Simulation summary

Formula	Symmetry	Case	Functional	Remark	Substitutional energy [eV]
monoclinic Ba₃WO₆	No. 12	H at the O position (H_{O}) (3-fold site), on 1 of 24 sublattice sites	DFT-r2SCAN	-	4.75
tetragonal YRh₄Ge₂	No. 136	Cu at the Rh position (Cu_{Rh}), on 1 of 16 sublattice sites	DFT-r2SCAN	-	0.54
HfWSi	Pnma	Ga substituting for Si, 1 in 8	DFT-r2SCAN	-	0.71
δ-Al₃Ni₂	-	Cu at the Al position (Cu_{Al}) (6-fold site), on 1 of 18 sublattice sites	AM05	doubtful: it includes the strain energy of another functional's geometry	1.53
monoclinic Mg₂RuCoSb₂	No. 15	Fe at the Co position (Fe_{Co}), on 1 of 4 sublattice sites	DFT-r2SCAN	-	0.34
tetragonal Zr₄NbAu₃	No. 123	Cd at the Au position (Cd_{Au}) (8-fold site), on 1 of 12 sublattice sites	PET-MAD-S 1.6 (machine-learned potential)	-	0.97
trigonal Sc₂C	No. 164	Nb at the Sc position (Nb_{Sc}), on 1 of 18 sublattice sites	r2SCAN-L	doubtful: it includes the strain energy of another functional's geometry	0.32
tetragonal Nb₄O₅	No. 137	Bi at the Nb position (Bi_{Nb}), on 1 of 16 sublattice sites	SevenNet-0 (machine-learned potential)	-	2.44